Task: estimate the r2SCAN+rVV10 result for the reaction C6H12BO3* + H* → C6H13BO3 at a full inhibitor layer of pinacolborane (bound by HBpin + H* → BC6H12O2* + H2; 2.8 per nm²) on amorphous SiO2 with 4.1 OH per nm² (1.45 nm² cell) (remark: one patch of a glass that a learned potential made; the reference surface relaxed to a lower form; the slab has a lower form).
Answer: length of the new O-Si bond in the product 1.66 Å

Task: estimate the r2SCAN+rVV10 result for the reaction H2O(g) → OH* + H* (dissociative adsorption) at neighbouring atoms of two dimers in one row (bare Si and bare Si) on clean Si(001)-2×1 (2.36 nm² cell) (remark: the path was followed in a higher electronic state).
Answer: length of the new O-Si bond in the product 1.65 Å and length of the new H-Si bond in the product 1.49 Å